Simulation summary

Crystal & Symmetry & Method & Result \\
\hline
Ti$_{2}$FeCo & No. 123 & r²SCAN & net moment 0.25 μB/atom \\
RuRhAl$_{2}$ & No. 225 & r²SCAN & shear modulus 133 GPa; Young's modulus 332 GPa; Poisson ratio 0.25; density 8.13 g/cm³; hydrostatic bulk modulus 221 GPa; universal anisotropy index 0.01 \\
Ta2Rh2GaSb & I-42d & r²SCAN & electron density of states mass 0.45 m_e; effective density of conduction states at 300 K 7.7e+18 per cm³; distance to the next conduction band 0.00 eV; hole mass 0.73 m_e; hole density of states mass 1.3 m_e; effective density of valence states at 300 K 3.9e+19 per cm³ \\
LiBaAlAs$_{2}$ & No. 12 & r²SCAN & electron density of states mass 0.83 m_e; effective density of conduction states at 300 K 1.9e+19 per cm³; distance to the next conduction band 0.76 eV; hole mass 0.53 m_e; hole density of states mass 1.4 m_e; effective density of valence states at 300 K 4.2e+19 per cm³ \\